First-principles data

1. monoclinic YInSi2O7 (space group C2, no. 5), ε_[001] = -2%, uniaxial: GGA-PBE volume per atom 12.8 Å³ per atom
2. monoclinic Mn-Fe-Pt compound MnFePt (space group Cm, no. 8): GGA-PBE calculated density 12.74 g cm⁻³, ⟨dNN⟩ 2.534 Å, lattice parameter a 4.677 Å, length of lattice vector b 2.684 Å, unit-cell parameter c 6.353 Å, cell angle beta (conventional cell) 91.35 degrees
3. rhombohedral ordered Ga0.5Al0.5As0.5Sb0.5 (space group R3m, no. 160): MACE-MPA-0 (machine-learned potential) volume per atom 26.4 Å³ per atom
4. tetragonal tin tungsten oxide (SnWO5) (space group I4mm, no. 107): GGA-PBEsol volume per atom 18.7 Å³ per atom
5. hexagonal ordered Ta0.5Nb0.5C (space group P-6m2, no. 187), external pressure of 10 GPa: GGA-PBEsol D(E) averaged from about 0.2 eV below to about 0.2 eV above EF 0.425 states/eV per atom, average vF 6.187 10⁵ m/s
6. hexagonal bismuth tellurium chloride (space group P6_3mc, no. 186), (0001) in-plane biaxial strain of +1%: revPBE+D3(BJ) strain energy Es 1.061 meV atom⁻¹, ⟨σ∥⟩ (tension positive) 0.532 GPa
7. monoclinic TaW3S7Te (space group Cm, no. 8): r2SCAN+D3(BJ) volume per atom 19.2 Å³ per atom
8. monoclinic cobalt platinum nickel silicide (CoPt2NiSi4) (space group Pm, no. 6), ε_[001] = -1%, uniaxial: GGA-PBEsol distance from Pt to its farthest first-shell neighbor 2.790 Å, average lateral strain 0.329 %
9. orthorhombic AlB3N4 (space group Imm2, no. 44): PBE+D4 (remark: doubtful) CBM effective mass 0.96 m_0
10. HfTi2NbSi4 (space group Pmmm), +2.4% biaxial strain in the (001) plane: GGA-PBEsol D(E) averaged from about 0.2 eV below to about 0.2 eV above EF 0.595 states/eV per atom
11. orthorhombic lead(II) zirconate (space group Amm2, no. 38), +3% (100) biaxial strain, out-of-plane dimension fixed: GGA-PBEsol ⟨dNN⟩ 2.097 Å, shortest bond length from Pb to its first coordination sphere 2.326 Å, distance from Pb to its farthest first-shell neighbor 2.646 Å
12. cubic potassium hexabromostannate(IV), (001) in-plane biaxial strain of +1.6%: r²SCAN CBM effective mass 0.35 m_0